DFT results

crystal	space group	system	functional	remark	result
tetragonal AsMg2Rb2Sb	P4mm	-	PBEsol	-	wavenumber of the lowest-lying optical phonon at the Brillouin zone centre (negative if imaginary) 64.55 1/cm
tetragonal Mg2SeTe	P4/mmm	shear strain of +1.12% between the [100] and [001] directions	r2SCAN	-	wavenumber of the lowest-lying optical phonon at the Brillouin zone centre (negative if imaginary) 34.43 1/cm
HgF	I4/mmm	at 4 GPa	HSE06+D3	without LO-TO splitting	ω_max(Γ) 342 1/cm
orthorhombic MoPt3	Pmmn	biaxial ε∥ = +0.8%, (100) plane	r2SCAN	-	atomic volume 15.3 A^3/atom
orthorhombic Si6W2Zr	C222	-	r²SCAN+rVV10	-	ΔEf -0.33 eV atom⁻¹
BiO2	C2/c	-	r2SCAN	without LO-TO splitting	ω_max(Γ) 656 1/cm
tetragonal AsLa2NbO8	I-4m2	-	HISS	-	atomic volume 15.6 A^3/atom
Si3C	C2/m	-0.75% biaxial strain in the (001) plane	r2SCAN	-	atomic volume 14.8 A^3/atom